cubic Cu4PdNb (space group F-43m), Mo-for-Nb substitution, 1 in every 4 substituted / HSE06 / density of states N(E) averaged over approximately EF ± 0.4 eV: 0.454 states/eV per atom
trigonal Ga3InAs4 (space group P3m1), Pb-for-In substitution, 1 in every 4 substituted / r²SCAN / substitution energy: 1.53 eV
tetragonal MoW6 (space group I4/mmm), (100) surface, 6.3 Å thin film / HSE06 (remark: doubtful: the cells may differ in a second way, such as a distortion that only some of them made, so their differences needn't come from the stated change) / density of states N(E) averaged over approximately EF ± 0.2 eV: 0.801 states/eV per atom
Ni4AgAl5 (space group P4/mmm), (110) surface, 8.1 Å film / r2SCAN+rVV10 / surface energy γ: 1.81 J/m^2
tetragonal YC2, (001) surface, 6.1 Å thin film / MS0 (remark: doubtful: it includes the strain energy of another functional's geometry) / surface energy γ: 1.03 J/m^2
Hf2ZrN (space group Cmmm), (100) surface, 9.6 Å film / PBEsol / WF: 4.06 eV
Mg14CrGa (space group P-6m2), neutral H interstitial, 32-atom cell, from the pure elements / r²SCAN (remark: doubtful: it includes the strain energy of another functional's geometry) / formation enthalpy: 0.11 eV
tetragonal RhTa8 (space group I4/mmm), (100) surface, 9.7 Å thin film / LDA / density of states N(E) averaged over approximately EF ± 0.2 eV: 1.059 states/eV per atom
LaCuGa (space group P-62m), (10-10) surface, 12.2 Å film / PET-OMAD-S (machine-learned potential) / surface energy γ: 1.02 J/m^2
orthorhombic VNbO5 (space group Pnma), Sn-for-Nb substitution, 1 in every 4 substituted / r²SCAN / cell length a: 11.96 Å / unit-cell parameter b: 5.570 Å / unit-cell parameter c: 7.002 Å / mean distance between the dopant and its 6 nearest neighbours: 2.029 Å / per-atom volume change ΔV/V0: 1.050 %
orthorhombic Ag4Sr2TeS3 (space group Amm2) / r²SCAN / mh* (harmonic average over directions): 0.728 mₑ
HfTiN2 (space group P63/mmc), neutral Hf-on-Ti antisite, 32-atom cell / HSE06 / density of states N(E) averaged over approximately EF ± 0.4 eV: 0.065 states/eV per atom
hexagonal SnGa5Ba5 (space group P-6m2), Pb-for-Ga substitution (3-fold site), 1 in every 20 substituted / r²SCAN / cell length a: 6.029 Å / unit-cell parameter c: 11.01 Å / mean distance between the dopant and its 3 nearest neighbours: 2.903 Å / per-atom volume change ΔV/V0: 1.116 %
monoclinic SnCuNi4 (space group C2/m), (100) surface, 11.5 Å thin film / MACE-MPA-0 (machine-learned potential) / surface energy γ: 2.15 J/m^2
wolframite-type MoMgO4 (space group P2/c), Pb-for-Mg substitution, 1 in every 4 substituted / r²SCAN / cell length a: 4.837 Å / unit-cell parameter b: 5.811 Å / unit-cell parameter c: 5.025 Å / mean distance between the dopant and its 6 nearest neighbours: 2.413 Å / per-atom volume change ΔV/V0: 8.120 %
chalcopyrite CuBSe2 / WC (remark: doubtful: it includes the strain energy of another functional's geometry) / formation energy per atom: -0.13 eV atom⁻¹